Computed values

the gas-phase ion-pair formation e⁻ + tBuSH → tBu⁺ + SH⁻ + e⁻, parent molecule: tert-butanethiol by PBE0-D3(BJ)//ωB97X-D3(BJ) (remark: not checked against measurements) → thermodynamic energy threshold E_thr at 0 K 7.45 eV
gas-phase dissociative electron attachment e⁻ + Ge(OH)(OiPr) → Ge(OH)⁻ + OiPr by ωB97M-V//ωB97X-D3(BJ) (remark: not checked against measurements) → thermodynamic energy threshold E_thr at 0 K 3.49 eV
reaction PH₂(NCO)(g) + e⁻ → PH(NCO)⁻(g) + H(g) by CCSD(T)//ωB97X-D3(BJ) (remark: not checked against measurements) → thermodynamic energy threshold E_thr at 0 K 1.64 eV
fragmentation of gaseous Zr(OH)₃ into Zr(OH)₂ and OH⁻ upon electron capture by PBE0-D3(BJ)//ωB97X-D3(BJ) (remark: not checked against measurements; a ground state's spin is unsure) → thermodynamic energy threshold E_thr at 0 K 3.97 eV